Within r2SCAN meta-GGA, the gallium bismuth antimonide Ga4BiSb3 (P-43m) is found to have a theoretical density of 5.981 g/cm3, a mean nearest-neighbour distance of 2.673 Å, an a of 6.187 Å, a mean nearest-neighbour (NN) distance of antimony for a coordination number of 4 of 2.667 Å and a mean nearest-neighbour (NN) distance of bismuth for a coordination number of 4 of 2.718 Å.
Zr2S (P-3m1) was studied in DFT (PBEsol), where its atomic volume equals 19.7 Å³/atom.
Within r2SCAN meta-GGA, the W-Cu-Pt-Ni compound WCuPtNi (I-4m2) is found to have a theoretical density of 15.79 g/cm3, a mean nearest-neighbour distance of 2.594 Å, an a of 3.669 Å, a c of 7.835 Å and an average distance from the Cu site to its 12 nearest neighbors of 2.654 Å.
Within HSE06 hybrid DFT, HfZr3O8 (Pmm2) is found to have a theoretical Eg^dir of 6.083 eV.
the K-Mg-Bi compound KMg4Bi3 (P4/mmm) was studied in HSE06 hybrid DFT, where its theoretical Eg^dir equals 0.919 eV.
Within r2SCAN meta-GGA, the tantalum titanium tungsten carbide TaTi2W3C3 (P3m1) is found to have a ρph(300 K) in the ab plane of 29.87 uOhm cm, an e-ph resistivity at room temperature (I ∥ c) of 28.85 uOhm cm, a total EPC strength λ of 0.341 and a mean free path of electrons at room temperature of 7.162 nm.
LiBC (lithium borocarbide) (P-6m2) was studied in HSE06 hybrid DFT, where its average DOS within approximately ±0.2 eV of the Fermi level equals 0.029 states/eV per atom.
Within DFT-LDA, the Zr-Ta-Ga compound ZrTaGa (Imma) is found to have an average DOS within approximately ±0.2 eV of the Fermi level of 0.726 states/eV per atom.